{"formula": "Si2CN4(100)/Ta(100) junction", "xc": "r²SCAN+rVV10", "remark": "an idealized interface; this method failed its lab check", "frozen-ion inverse interfacial capacitance [m²/F]": -3.1, "ΔEOT (frozen ions) [angstrom]": -1.1}
{"formula": "FePt(001)/HfSe2(0001) interface", "xc": "r²SCAN+rVV10 with HSE06 band edges", "remark": "this method failed a lab check: a barrier's change between two metals on one substrate", "barrier height Φ_Bn [eV]": 0.15, "barrier height Φ_Bp [eV]": 0.85}
{"formula": "Ba0.6Hf0.4O1.4/4H-SiC interface", "xc": "r²SCAN with hybrid band edges", "remark": "a learned potential made the glass", "valence band offset (4H-SiC relative to Ba0.6Hf0.4O1.4) [eV]": 2.056}
{"formula": "ErMg(111)/Ti3SiC2(0001) junction", "xc": "r²SCAN+rVV10", "work of separation W_sep [J m⁻²]": 4.26, "smallest cross-interface atomic separation [angstrom]": 2.72, "work function of ErMg minus that of Ti3SiC2 [eV]": -2.19}
{"formula": "Ru(0001)–SnSe2 monolayer interface", "xc": "r²SCAN+rVV10 with HSE06 band edges", "remark": "the sheet didn't stay whole; this method failed a lab check: a barrier's change between two contacts, against spectra", "barrier height Φ_Bn [eV]": 0.30, "barrier height Φ_Bp [eV]": 1.135}
{"formula": "double-layer LaI3", "xc": "r²SCAN+rVV10", "ideal work of separation [J m⁻²]": 0.221, "tangential stiffness [GPa/nm]": 12.1, "vdW gap between facing atomic planes [angstrom]": 2.202}
{"formula": "PtSe2(0001)/Ag2GeS3(010) junction", "xc": "r²SCAN+rVV10", "smallest cross-interface atomic separation [angstrom]": 2.60, "interface dipole Δ [eV]": -0.52}
{"formula": "Cu3Se2 on AlGaSb2(110)", "xc": "r²SCAN with HSE06 band edges", "remark": "this method failed its lab check", "barrier height Φ_Bn [eV]": 0.40, "barrier height Φ_Bp [eV]": 0.45}